DFT results

When tetragonal Nb4FeSi3 (I4/mcm) is calculated with r2SCAN meta-GGA, the average Bader volume of Nb is 14.6 Å3, the average Bader volume of Fe is 12.4 Å3 and the average Bader volume of Si is 16.7 Å3.
When rhombohedral Ca2MgAl3 (R-3m) is calculated with r2SCAN meta-GGA, the reflectance at 450 nm is 59 %, the reflectance at 550 nm is 57 %, the reflectance at 633 nm is 64 % and the reflectance at 650 nm is 64 %.
When ScHfAu (P4mm) is calculated with r2SCAN meta-GGA, the number of interstitial electrons per formula unit is 0.08.
When hexagonal Nb3CoAl3Si2 (P-62m) is calculated with r2SCAN meta-GGA, the (ρλ)_max (worst transport axis) is 31.6 ×10⁻¹⁶ Ω m².
We ran r2SCAN+rVV10 on rhombohedral LuHCl (R-3m) and found that its (ρλ)_max (worst transport axis) is 487 ×10⁻¹⁶ Ω m².
We ran r2SCAN meta-GGA on tetragonal ordered Ba0.8Sr0.2Mg (P4/mmm) and found that its L* is 79, its a* value is -6, its CIELAB b* (+ yellow, − blue) is 2 and its chroma in the CIE L*a*b* colour space is 6.
When Rb2Cu2SeS (Amm2) is calculated with r2SCAN+rVV10 shifted to the HSE06 gap, the calculated absorption onset relative to the band gap is 0.02 eV, the energy at which direct absorption first reaches 10 per micrometre is 2.81 eV, the α at 589 nm (direct transitions only) is 0.00 per μm and the ideal PCE at 0.5 μm absorber thickness (direct transitions only) is 9.6 %.
When rhombohedral Cs3In2Cl9 (R-3c) is calculated with r2SCAN+rVV10, the stiffness coefficient c11 is 36.4 GPa, the stiffness coefficient c12 is 12.9 GPa, the stiffness coefficient c13 is 9.0 GPa, the stiffness coefficient c33 is 30.6 GPa, the stiffness coefficient c44 is 7.8 GPa and the stiffness coefficient c14 is 0.3 GPa.
When orthorhombic Mn2TeO6 (Pbcm) is calculated with r2SCAN+U, the electron density-of-states effective mass is 1.4 mₑ, the effective density of states for electrons at T = 300 K is 4.1e+19 cm^-3, the energy difference from the first conduction band to the next with the same spin is 0.00 eV, the opposite-spin CB edge relative to the overall CB minimum is 1.24 eV, the hole mass is 2.7 mₑ and the valence band DOS mass is 2.9 mₑ.
We ran r2SCAN meta-GGA on monoclinic Ti2Mo6Al (C2/m) and found that its ΔH_f is -0.1 eV atom⁻¹.
We ran r2SCAN meta-GGA on tetragonal Nb5AlAs2 (I4/mcm) and found that its magnitude of C_Q(As) is 82.7 MHz and its As NQR frequency ν_NQR (highest line) is 42.8 MHz.
When monoclinic ZnV3O(PO4)3 (P2_1) is calculated with r2SCAN+U, the opposite-spin valence band edge below the VBM is 1.90 eV and the opposite-spin conduction band edge above the CBM is 1.22 eV.
We ran r2SCAN+rVV10 on monoclinic Bi3InSe6 (P2_1/m) and found that its electron effective mass is 0.32 mₑ.
We ran r2SCAN meta-GGA on hexagonal Y2Au6Si3 (P-62m) and found that its average Bader volume of Y is 15.6 Å3, its average Bader volume of Au is 23.8 Å3 and its average Bader volume of Si is 13.1 Å3.
When monoclinic BaO2 (C2/c) is calculated with r2SCAN meta-GGA, the electron effective mass is 0.71 mₑ.
When trigonal NaNiIO6 (P312) is calculated with r2SCAN meta-GGA, the average net Bader charge per Na atom is 0.91 e, the average net Bader charge per Ni atom is 1.57 e, the average net Bader charge per I atom is 3.59 e and the average net Bader charge per O atom is -1.01 e.